Computed values

glassy InGaZnO4, O atom (bonded to 1 In, 1 Ga and 3 Zn; 2.61 Å from the defect) at an O vacancy holding two H (charge 0; as two H on metals; the missing O was bonded to 1 Ga and 3 Zn; nearest metals Zn at 1.7 Å, Zn at 1.9 Å, Zn at 2.5 Å, Ga at 3.1 Å and In at 3.4 Å) by r2SCAN (remark: not checked against measurements; a learned potential made the glass; with the core hole its sign may differ) -> initial-state chemical shift of the O 1s binding energy from its mean in the defect-free film -0.12 eV, initial-state chemical shift of the O 1s XPS binding energy from the same atom's defect-free value -0.34 eV